First-principles data

[rev-vdW-DF2] cyclo[CH2CH2CH2CH2CH2]* on Si-terminated TaSi2(10-12): largest C-C bond length inside the adsorbate = 1.55 Å